A neutral O monovacancy (site 1 of 3) in huntite-type DyAl3B4O12 (40-atom cell) was studied in r2SCAN+SOC, where its net spin magnetic moment per cell equals 9.914 μ_B, its largest local magnetic moment (spin contribution) equals 4.694 μ_B and its maximum absolute local orbital moment equals 0.775 μ_B. Y incorporated on the Pd sublattice in L12 VPd3 (1 in 24) was studied in PBEsol (remark: doubtful), where its net spin magnetic moment per cell equals 12.53 μ_B. N incorporated on the O sublattice in trigonal BaTlO6I (P312, No. 149) (1 in 18) was studied in r²SCAN, where its net spin magnetic moment per cell equals 1 μ_B and its largest local magnetic moment (spin contribution) equals 0.774 μ_B. Hg substituting for Tl in Tl3TaS3Se (R3m) (1 in 12) was studied in r2SCAN+rVV10, where its net spin magnetic moment per cell equals 1 μ_B and its largest local magnetic moment (spin contribution) equals 0.303 μ_B. P incorporated on the S sublattice (site 2 of 3) in monoclinic Ge2S3Se (Cm, No. 8) (5.56% P) was studied in rVV10 (remark: doubtful: the cell isn't fully relaxed), where its net spin magnetic moment per cell equals 1 μ_B and its largest local magnetic moment (spin contribution) equals 0.416 μ_B. Within OFR2, Ta substituting for Cu in chalcopyrite CuInS2 (I-42d) (1 in 8) (remark: doubtful: the moment doesn't fit the electron count, so bands are partly filled on this k-mesh) is found to have a net spin magnetic moment per cell of 1.037 μ_B and a largest local magnetic moment (spin contribution) of 0.639 μ_B. Rh incorporated on the Si sublattice in orthorhombic magnesium orthosilicate (Cmc2_1, No. 36) (1 in 6) was studied in r²SCAN, where its net spin magnetic moment per cell equals 1 μ_B and its largest local magnetic moment (spin contribution) equals 0.513 μ_B. I incorporated on the Se sublattice in tetragonal germanium diselenide (I-42d, No. 122) (1 in 32) was studied in r²SCAN, where its net spin magnetic moment per cell equals 1 μ_B and its largest local magnetic moment (spin contribution) equals 0.112 μ_B. A neutral Sn vacancy (site 2 of 3) in Sn5Ge11 (P-4m2) (32-atom cell) was studied in r2SCAN+D3(BJ)-ATM (remark: doubtful), where its net spin magnetic moment per cell equals 0.378 μ_B and its largest local magnetic moment (spin contribution) equals 0.031 μ_B. Within r²SCAN, Cl incorporated on the S sublattice (site 2 of 8) in triclinic Ag2CdZn3Ga2S8 (P1, No. 1) (1 in 16) is found to have a net spin magnetic moment per cell of 1 μ_B and a largest local magnetic moment (spin contribution) of 0.253 μ_B. Within OFR2, a neutral Cd monovacancy (site 2 of 2) in rhombohedral magnesium cadmium zinc oxide (Mg2Cd2Zn3O7) (R3m, No. 160) (42-atom cell) (remark: doubtful: the moment doesn't fit the electron count, so bands are partly filled on this k-mesh) is found to have a net spin magnetic moment per cell of 1.786 μ_B and a largest local magnetic moment (spin contribution) of 0.400 μ_B. H substituting for O in Ni2SiO4 (Fd-3m) (3.12% H) was studied in r²SCAN, where its net spin magnetic moment per cell equals 31 μ_B and its largest local magnetic moment (spin contribution) equals 1.687 μ_B. Within r2SCAN+D4, Se incorporated on the I sublattice in rhombohedral FrICl2 (R-3m, No. 166) (1 in 8) is found to have a net spin magnetic moment per cell of 1 μ_B and a largest local magnetic moment (spin contribution) of 0.473 μ_B. Within r²SCAN, a neutral B interstitial in Ni5Si (Pmmn) (24-atom cell) (remark: doubtful) is found to have a net spin magnetic moment per cell of 2.753 μ_B. Within r²SCAN, In incorporated on the Zn sublattice in rhombohedral strontium cobalt zinc oxide (Sr3CoZnO6) (R-3c, No. 167) (1 in 4) is found to have a net spin magnetic moment per cell of 3 μ_B and a largest local magnetic moment (spin contribution) of 0.707 μ_B. As incorporated on the Zn sublattice in cubic zinc peroxide (Pa-3, No. 205) (1 in 16) was studied in PBEsol+D3(BJ), where its net spin magnetic moment per cell equals 0.996 μ_B and its largest local magnetic moment (spin contribution) equals 0.066 μ_B.